Computed values

Ag2GaAl6(100) surface (C2/m), 16.9 Å film / r²SCAN / E_vac − EF: 4.13 eV